DFT results

Q: What does HSE06 hybrid DFT give for Ge2 O5 Pt1 (space group #62)?
A: The calculated least direct gap is 2.72 eV and the density is 5.13 g/cm³.

Task: estimate the r2SCAN+U+rVV10 result for C2 F20 Fe4 O5 Sb2 (space group #1).
Answer: calculated least direct gap 1.90 eV